DFT results

Within HSE06, Zn3SnHg2S6 (No. 1) (-2.4% [100] uniaxial strain) is found to have a calculated band gap of 1.23 eV.

ordered Ga2Se2Te0.5S0.5 (No. 12) was studied in r2SCAN+rVV10, where its energy of formation equals -0.48 eV per atom.

Within LDA, ordered Hg0.75Zn0.25Te (No. 160) is found to have a volume of 32.2 Å³ per atom.

ordered In0.5Al0.5Se0.25S0.75 (No. 12) was studied in PBEsol, where its lattice constant a equals 10.51 Å, its lattice constant b equals 5.818 Å, its lattice constant c equals 13.55 Å, its density equals 3.688 g/cm³, its mean distance to the nearest neighbour equals 2.396 Å and its β of the conventional cell equals 94.08 °.